Computed values

| Crystal | Symmetry | System | Functional | Result |
|---|---|---|---|---|
| NaCaP (sodium calcium phosphide) | F4̄3m | - | DFT (PBEsol) | n(193 nm) 0.987; absorption index k at 193 nm 1.561; zero-frequency electronic refractive index (directional average) 2.466; refractive index difference ne − no 0.000 |
| hcp copper | - | +4.5% biaxial (0001) strain at constant perpendicular cell length | GFN1-xTB (tight binding) | energy difference ΔE with respect to the unstrained lattice 25.43 meV per atom; mean in-plane stress σ∥ (positive = tensile) 5.545 GPa |
| Ta-Nb-W compound TaNbW₂ | Pmmm | -1.5% (001) biaxial strain | SG4 | density of states within about 0.2 eV of the Fermi energy 0.650 states/eV per atom; average Fermi velocity 7.206 10⁵ m/s; energy difference ΔE with respect to the unstrained lattice 9.026 meV per atom; mean in-plane stress σ∥ (positive = tensile) -5.881 GPa |
| RuFe₂ZnC (ruthenium iron zinc carbide) | P4/mmm | uniaxial strain ∥ [001]: +2.4% | MACE-MPA-0 (machine-learned potential) | volume per atom 11.8 Å³/atom |